crystal; case; theory; σn at ε = 13.5% [GPa]; σn at ε = 18% [GPa]; σn at ε = 21% [GPa]; σn at ε = 24% [GPa]
fcc Cu with interstitial C at its Σ5 (210)[001] symmetric tilt grain boundary; one carbon atom for every 0.14 nm² of grain boundary, elongated normal to it at 0 K with transverse dimensions constrained, 30-site bicrystal of least width 3.6 Å, boundaries separated by 12 Å, strain based on the clean bicrystal's length, positive values tensile; RPBE; 10.7; 10.7; 11.9; 10.7